DFT results

DFT-r2SCAN predicts that Fe on Hf's site in HfC [Fm-3m] has a Fe Bader charge of 1.14 e, a magnetic moment on the Fe atom of 2.76 μ_B, a relaxation volume of -5.8 Å^3 and a minimum Fe-C distance of 2.26 Å.